Crystal & Space group & System & Functional & Remark & Te nearest-neighbour distance at the dislocation core (q = +1) [Å] & q_Löwdin(Te) at the dislocation core, defect charge q = +1 [e] & Local magnetic moment of Te at the dislocation core, charge state +1 (Hirshfeld partitioning) [Bohr magnetons] & Lowest-energy site to core center distance (q = +1) [Å] & Voronoi excess volume, before segregation, of its most favourable core site at charge +1 [%] \\
\hline
Ge & Fd3̄m & Te on Ge's site at the Lomer edge dislocation, Burgers vector 1/2⟨110⟩, line along ⟨110⟩, glide plane (001), core structure: 5/7 ring, one defect per 16.1 Å of line & r2SCAN & the crystal between the cell's cores is strongly sheared & 2.76 & 0.24 & 0.04 & 2.8 & 22.3 \\